Calculated properties

Ta2O5 [C2/m]; WC (remark: doubtful: it includes the strain energy of another functional's geometry); ΔE_f -2.73 eV per atom; vs measured: Ta2O5 (phase not stated): formation enthalpy = -489 kcal/mol (298 K)
Ir3Ru2NiBa3Sb5As [P1]; PET-OMat-S (machine-learned potential); ΔE_f -0.48 eV per atom
CuYOSe [P4/nmm]; HSE06; ΔE_f -2.18 eV per atom
Au5La4Ca [P4/mmm]; r²SCAN; ΔE_f -0.84 eV per atom